DFT results

Ra4MnTiO8 [Cmmm], element: Ra
functional: harmonic phonons (r2SCAN+U, with PBEsol+U's Born charges)
r2SCAN+U frequency of the lowest zone-center optical mode (imaginary reported as negative): -128 cm-1
highest Γ-point phonon frequency without LO-TO splitting (r2SCAN+U): 648 cm-1
min ωph(q) over cell-doubling q (r2SCAN+U, < 0 if imaginary): -129 cm-1
largest imaginary phonon frequency (r2SCAN+U, reported as negative, 0 if none): -129 cm-1
highest lattice vibrational frequency from r2SCAN with a Hubbard U correction: 649 cm-1

UAgF₆ [P4₂/m, No. 84], element: F
functional: harmonic phonons (r2SCAN+U, with PBEsol+U's Born charges)
r2SCAN+U frequency of the lowest zone-center optical mode (imaginary reported as negative): 52 cm-1
highest Γ-point phonon frequency without LO-TO splitting (r2SCAN+U): 562 cm-1
min ωph(q) over cell-doubling q (r2SCAN+U, < 0 if imaginary): 16 cm-1
largest imaginary phonon frequency (r2SCAN+U, reported as negative, 0 if none): 0 cm-1
highest lattice vibrational frequency from r2SCAN with a Hubbard U correction: 562 cm-1
centroid of the r2SCAN+U phonon DOS: 226 cm-1

MoYO₃ [Pnma, No. 62]
functional: harmonic phonons (r2SCAN+U, with PBEsol+U's Born charges)
r2SCAN+U frequency of the lowest zone-center optical mode (imaginary reported as negative): 65 cm-1
highest Γ-point phonon frequency without LO-TO splitting (r2SCAN+U): 676 cm-1
min ωph(q) over cell-doubling q (r2SCAN+U, < 0 if imaginary): 47 cm-1
largest imaginary phonon frequency (r2SCAN+U, reported as negative, 0 if none): 0 cm-1
highest lattice vibrational frequency from r2SCAN with a Hubbard U correction: 686 cm-1
centroid of the r2SCAN+U phonon DOS: 330 cm-1

NiRb₂O₂ [I4/mmm, No. 139]
functional: harmonic phonons (r2SCAN+U, with PBEsol+U's Born charges)
r2SCAN+U frequency of the lowest zone-center optical mode (imaginary reported as negative): 60 cm-1
highest Γ-point phonon frequency without LO-TO splitting (r2SCAN+U): 834 cm-1
min ωph(q) over cell-doubling q (r2SCAN+U, < 0 if imaginary): 38 cm-1
largest imaginary phonon frequency (r2SCAN+U, reported as negative, 0 if none): 0 cm-1
highest lattice vibrational frequency from r2SCAN with a Hubbard U correction: 887 cm-1
centroid of the r2SCAN+U phonon DOS: 210 cm-1

V₂CuSrO₇ [Pnma, No. 62]
functional: harmonic phonons (r2SCAN+U, with PBEsol+U's Born charges)
r2SCAN+U frequency of the lowest zone-center optical mode (imaginary reported as negative): -28 cm-1
highest Γ-point phonon frequency without LO-TO splitting (r2SCAN+U): 1068 cm-1
min ωph(q) over cell-doubling q (r2SCAN+U, < 0 if imaginary): -50 cm-1
largest imaginary phonon frequency (r2SCAN+U, reported as negative, 0 if none): -50 cm-1
highest lattice vibrational frequency from r2SCAN with a Hubbard U correction: 1068 cm-1

VO(SeO3) [P21/c]
functional: harmonic phonons (r2SCAN+U, with PBEsol+U's Born charges)
r2SCAN+U frequency of the lowest zone-center optical mode (imaginary reported as negative): 54 cm-1
highest Γ-point phonon frequency without LO-TO splitting (r2SCAN+U): 897 cm-1
min ωph(q) over cell-doubling q (r2SCAN+U, < 0 if imaginary): 33 cm-1
largest imaginary phonon frequency (r2SCAN+U, reported as negative, 0 if none): 0 cm-1
highest lattice vibrational frequency from r2SCAN with a Hubbard U correction: 1023 cm-1
centroid of the r2SCAN+U phonon DOS: 395 cm-1

Cr₂MnO₈ [Pnnm, No. 58]
functional: harmonic phonons (r2SCAN+U, with PBEsol+U's Born charges)
r2SCAN+U frequency of the lowest zone-center optical mode (imaginary reported as negative): 71 cm-1
highest Γ-point phonon frequency without LO-TO splitting (r2SCAN+U): 1103 cm-1
min ωph(q) over cell-doubling q (r2SCAN+U, < 0 if imaginary): 53 cm-1
largest imaginary phonon frequency (r2SCAN+U, reported as negative, 0 if none): 0 cm-1
highest lattice vibrational frequency from r2SCAN with a Hubbard U correction: 1103 cm-1
centroid of the r2SCAN+U phonon DOS: 440 cm-1